Calculated properties

dried a-SiO2 slab with a free OH coverage of 1.4 nm⁻² and strained Si exposed at the surface, C atom (in C3H8N; bonded to 3 H and N) of reacted Zr(NEtMe)4 (split into C9H24N3Zr (on O and Si) and C3H8N (on Si)), areal coverage of 0.69 per square nanometer; PBEsol ΔSCF on r2SCAN+rVV10 geometries (remark: its lab check passed, but had no case like this; one small patch, and a learned potential made the glass; the surface is metastable, as it has a lower form; other products may be lower); EB(C 1s) (adsorbate-free surface E_vac = 0, calibrated to one experimental line): 290.34 eV